DFT results

When a complex of C at an interstitial site and a Bi substitutional in diamond cubic Si (in its lowest form at each charge) is calculated with HSE06 hybrid DFT, the formation energy change ΔE_form at the VBM for defect charge +1 and a -1.5% hydrostatic change in cell volume is 225 meV, the formation energy change ΔE_form at the VBM for defect charge +1 and a +1.5% hydrostatic change in cell volume is -219 meV, the formation energy relative to the unstrained crystal at -2% biaxial strain in the (001) plane, most stable orientation, defect charge +1, Fermi energy at the valence band edge is 115 meV, the formation energy relative to the unstrained crystal at +2% biaxial strain in the (001) plane, most stable orientation, defect charge +1, Fermi energy at the valence band edge is -427 meV, the change in defect formation energy at -1% strain under uniaxial stress along [110] for charge state +1, most favorable orientation, Fermi level at the VBM is 39 meV and the change in defect formation energy at +1% strain under uniaxial stress along [110] for charge state +1, most favorable orientation, Fermi level at the VBM is -115 meV. When the reaction Si-O + H2S → Si-SH + H-O of one molecule with one Si-O bond in amorphous phosphosilicate with a 1:8 phosphorus-to-silicon atom ratio (represented by Si₃₂P₄O₇₄) (at one 1.61 Å bond picked as typical, with the attacked Si bonded to 4 O, and the leaving O to 2 Si at an angle of 158° to the bond) is calculated with r²SCAN+rVV10 (remark: barely checked against measurements; the glass is a bond-switching model; probably about 0.2 eV too low, to judge by coupled cluster on molecules), the transition state energy E_TS (referenced to the free gas and pristine glass) is 2.33 eV and the E_act with respect to the molecule's most favorable state next to the bond is 2.56 eV. When the gas-phase ligand exchange BBr3 + SiCl(CH3)3 → BBr2Cl + SiBr(CH3)3 is calculated with transition-state theory with Eckart tunneling on ωB97M-V//ωB97X-D3(BJ) (remark: not checked against measurements), the log10(k_∞/cm³ molecule⁻¹ s⁻¹) at 100 °C is -29.0, the log10(k_∞/cm³ molecule⁻¹ s⁻¹) at 200 °C is -26.1, the log10(k_∞/cm³ molecule⁻¹ s⁻¹) at 300 °C is -24.2 and the log10(k_∞/cm³ molecule⁻¹ s⁻¹) at 400 °C is -22.8. When the etch step (*Ge)2(*GeH)Ge(OH) + HCl(g) → (*Ge)(*GeH)GeCl(OH) + *GeH (HCl breaking the Ge-Ge back bond) on OH/H-terminated Ge(100)-(2×1) (one of each per dimer, all OH on one side of the row) (at the Ge that starts bonded to O at 1.80, Ge at 2.44, Ge at 2.45 and Ge at 2.52 Å, whose 2.45 Å bond breaks, 1.28 nm² cell) is calculated with transition-state theory on HSE06-D3(BJ)//r²SCAN+rVV10 with a ωB97M-V cluster correction (remark: r2SCAN+rVV10 missed its lab check on barriers; a higher saddle may lie on the way; a lower path may exist; the saddle covers only a later part of the step), the log10(r/s⁻¹) for barrier crossing per vacant site from the gas at 1 Torr and 25 °C is -25.1, the log10(r/s⁻¹) for barrier crossing per vacant site from the gas at 1 Torr and 250 °C is -13.0 and the log10(r/s⁻¹) for barrier crossing per vacant site from the gas at 1 Torr and 600 °C is -6.5. We ran r²SCAN on r²SCAN+rVV10 geometries on the reaction Al-O + HCl → Al-Cl + H-O of one molecule with one Al-O bond in amorphous Al2SiO5 (at one 1.81 Å bond picked as typical, with the attacked Al bonded to 4 O, and the leaving O to 1 Si and 2 Al at angles of 112° and 122° to the bond) (remark: barely checked against measurements; a learned potential made the glass; other bonds change too; probably about 0.2 eV too low, to judge by coupled cluster on molecules; the search is unsure in glasses with a metal) and found that its transition state energy E_TS (referenced to the free gas and pristine glass) is 2.30 eV. We ran PBEsol ΔSCF on HSE06 geometries on a Ge atom (bonded to 1 F at 1.77 Å, 1 O at 1.89 Å and 2 Ge at 2.45 to 2.54 Å; bonded to the added F; 0.1 Å into the amorphous Al2O3 from the interface) at a Ge dangling bond (backed by three Ge) with added F (charge 0; 0.4 Å into the amorphous Al2O3 from the interface) in a stack of Al2O3 on Ge(001) (remark: atoms' shifts narrowly missed their lab check; one small model of the interface; the defect has rebonded away from its first site; includes this model's interface dipole) and found that its Ge 2p XPS chemical shift from the mean binding energy inside the defect-free germanium is 0.46 eV, its Ge 2p ΔBE (initial-state part, ref. mean BE inside the Ge without the defect) is 0.11 eV and its Ge 2p XPS shift, screening part (ref. average peak position inside defect-free germanium) is 0.35 eV. When Ga migration by the vacancy mechanism in VN [P-6m2] (on N's site, paired with a vacancy of N, rich limits set by the pure elements or spontaneous vacancies, ignoring other compounds) is calculated with optB86b-vdW on r²SCAN geometries (remark: the same calculation in r2SCAN missed its lab check; a structure wasn't relaxed in its final electronic state; an upper bound; diffusion in real samples may be far faster), the activation energy of diffusion with equilibrium vacancies, V-rich is 3.85 eV and the activation energy of diffusion with equilibrium vacancies, N-rich is 6.58 eV. We ran PW6B95-D3(BJ)//ωB97X-D3(BJ) on the gas-phase abstraction Ir(EtCp)(CO)2 + O → Ir(cyclo[C(CHCH3)CHCHCHCH])(CO)2 + OH (remark: the same calculation in ωB97M-V missed its lab check on transition metals' reaction enthalpies) and found that its ΔH_rxn at 298 K is -66.1 kJ mol⁻¹. We ran r²SCAN+rVV10 on the reaction O-BH2* + NH3 → O-BH(NH2)* + H2 (co-reactant's ligand exchange; following O-H* + BH3 → O-BH2* + H2; the grafted B is bonded to one O of the surface) on low-cristobalite SiO₂(101) carrying 4.9 single (Q³) SiOH groups per 100 Å² (1.63 nm² cell) and found that its saddle-point distance R(B···N) of the bond formed in the reaction is 1.55 Å, its saddle-point distance R(H···O) of the bond formed in the reaction is 1.53 Å, its H···H distance at the TS (bond formation) is 0.82 Å, its TS bond length of the scissile N-H bond is 1.09 Å, its TS bond length of the scissile O-H bond is 1.62 Å and its TS bond length of the scissile B-H bond is 1.57 Å. When the band of the antisymmetric C-H stretch of CH3 bonded to C (2 modes per cell) at the reacting site after the step EtSH → SEt* + H* (EtSH dissociates at a bond to H) on pristine W(110) slab (1.1 nm² cell) is calculated with r²SCAN+rVV10 (remark: such values missed their lab check in r2SCAN+rVV10; the product may have lower forms), the harmonic wave number of the lowest-energy mode in the band is 3089 cm^-1 and the upper end of the band's harmonic frequency range is 3093 cm^-1. When the second transition state in the aqueous oxidation of the Ge-Si bond of Ge(SiH3)3-SiH3 (a cluster model of SiGe) by H2O2 with NH3 (3 further explicit waters, etchant at 1 mol/L, its parts already together, multistep oxidation; at this point: Ge-Si breaks) is calculated with B3LYP-D4/C-PCM, the Ge-Si bond distance (bond to the leaving group) is 3.154 Å and the magnitude of the imaginary frequency ν‡ is 35 cm^-1. When CH₃CNC(CH)CH₂ on the Al/Cu-terminated (101) facet of the θ phase of CuAl₂ is calculated with rev-vdW-DF2, the smallest bond length between C of the adsorbate and Al of the surface is 1.96 Å, the smallest bond length between N of the adsorbate and Al of the surface is 1.96 Å, the smallest bond length between N of the adsorbate and Cu of the surface is 2.19 Å, the smallest bond length between C of the adsorbate and Cu of the surface is 2.20 Å, the max. C-C bond length (adsorbate) is 1.50 Å and the d_max(C-N) within the adsorbate is 1.47 Å. We ran rev-vdW-DF2 on the loss of one H atom from adsorbed CH₂CH₂CO to the Ir(100) surface, leaving CHCH₂CO* and H* (remark: not checked against measurements) and found that its reaction energy E_rxn, non-interacting separate adsorbates is -0.24 eV. We ran B2GP-PLYP-D3(BJ)//ωB97X-D3(BJ) on the dissociation of gaseous Cr(CO)₅(OH₂) into Cr(CO)₄(OH₂) and CO (remark: not checked against measurements) and found that its dissociation energy at 0 K is 1.48 eV. We ran LAK on r²SCAN geometries on an O atom (bonded to 2 In, 1 Ga and 1 Zn at 1.91 to 2.32 Å) in amorphous In-Ga-Zn oxide (In:Ga:Zn = 3:2:1) (defect-free, quenched sample 6) (remark: such values missed their lab check; a learned potential made the glass; the sign means little, as η is near 1) and found that its ¹⁷O quadrupolar coupling constant C_Q is -2.40 MHz. When the reaction AsH2C(CH3)3(g) → AsHC(CH3)3* + H* (dissociative adsorption; AsHC(CH3)3 goes to the Ga atom and H to the As atom) at two bonded surface atoms (bare Ga and bare As) on bare GaAs(111)A-(2×2) (1.66 nm² cell) is calculated with transition-state theory on ωB97M-V//r²SCAN+rVV10 (remark: r2SCAN+rVV10 missed its lab check on barriers), the common logarithm of the rate constant in s⁻¹ for the adsorbed reactant to cross the barrier at 400 °C is 2.5, the common logarithm of the rate constant in s⁻¹ for the adsorbed reactant to cross the barrier at 550 °C is 4.4 and the common logarithm of the rate constant in s⁻¹ for the adsorbed reactant to cross the barrier at 700 °C is 5.7.